DFT results

Within DFT-LDA, trigonal B2AlP2Sb [P3m1] (remark: doubtful: the gap is so narrow that the bands may be inverted) is found to have an electron band mass of 0.35 m_e.